First-principles data

Calculations on interstitial F in a stack of monoclinic ZrO2(010) between TiN(001) electrodes with 5.5 more O per nm² (2.4 Å inside the electrode from interface 1, 9.2×10¹³ per cm²) with LAK (remark: one site in one model; the defect moves or rebonds away from this site; another form of the defect shifts it differently; only its sign was checked against measurements) yield a ΔSBH for electrons (positive = increase in effective work function) of 0.00 eV. With LAK, we obtain for substitutional Sc_Al in the a-Al2O3-based stack between Mo(110) electrodes, O excess 6.2 nm⁻² (site 2.4 Å from the electrode's outer plane (interface 1), 5 O neighbours, 8.9×10¹³ /cm²) (remark: one site in one model; only its sign was checked against measurements) a ΔSBH for electrons (positive = increase in effective work function) of 0.05 eV.